r2SCAN+rVV10 run on CuIrLa2C [P4/mmm, No. 123] finished: calculated band gap = 0.00 eV
HSE run on InAlLu2O6 [P2_1/c, No. 14] finished: calculated band gap = 5.63 eV
HSE run on Ti2TaC3 [P4/nmm, No. 129] finished: calculated band gap = 0.00 eV
r²SCAN run on Al2B3N5 [I-4m2, No. 119] finished: calculated band gap = 3.09 eV
PBEsol+U run on RhLu2MgO6 [R-3, No. 148] finished: calculated band gap = 0.00 eV
BLYP run on BiIn [F-43m, No. 216] finished: calculated band gap = 0.00 eV
HSE run on Ca3SeSiC2 [Cmmm] finished: calculated band gap = 1.44 eV
AM05+SOC run on Al2PtW [P4/mmm, No. 123] finished: calculated band gap = 0.00 eV